formula	symmetry	method	result
Ga4Zn2Ta	No. 139	r2SCAN	quadrupole coupling size (Zn) 15.6 MHz; highest NQR line (Zn) 4.46 MHz; field gradient Vzz (Ga) -9.00 ×10²¹ V/m²; field gradient's asymmetry (Ga) 0.34; quadrupole coupling size (Ga) 37.2 MHz; highest NQR line (Ga) 19.0 MHz
Ni5CoSc6	No. 65	r2SCAN	net magnetic moment 0.00 μB per atom
titanium niobium phosphate	No. 161	r2SCAN	bulk modulus 98 GPa
Ti4Fe2Ga5	P2/m	r2SCAN	states at the Fermi level 0.46 per eV per atom
Fe5MnTa6	No. 71	r2SCAN	log moment slope with log volume 2.75; hydrostatic bulk modulus 219 GPa
AlScCa2S5	No. 36	HSE06	calculated least direct gap 2.99 eV; calculated band gap with spin-orbit coupling 2.85 eV
BiLaCaSrO6	No. 7	r2SCAN	gap slope with pressure 54.2 meV/GPa; calculated gap slope with log volume -6.45 eV; calculated least direct gap slope with log volume -6.71 eV; hydrostatic bulk modulus 119 GPa
ZnS2O6Cl2	No. 147	r2SCAN + SOC	valence spin splitting 0.00 meV; valence spin splitting coefficient α 0.00 eV Å; conduction spin splitting 0.00 meV; conduction spin splitting coefficient α 0.00 eV Å
Al3NiNb12	No. 47	r2SCAN	states at the Fermi level 1.21 per eV per atom
ZnHgS2	No. 33	HSE06	calculated band gap 1.72 eV
Ag2MgBa2	No. 127	r2SCAN	unscreened plasma energy of free electrons 3.13 eV; least unscreened plasma energy over polarisations 2.96 eV; lowest plasmon 7.64 eV; plasmonic quality −ε1/ε2 at 633 nm 1.1; sunlight absorbed by an opaque piece 38 %; daylight through a 10 nm film 50 %
NiCo2Ti6	No. 69	r2SCAN	elastic constant (C44) 83.6 GPa; elastic constant (C55) 91.6 GPa; elastic constant (C66) 84.3 GPa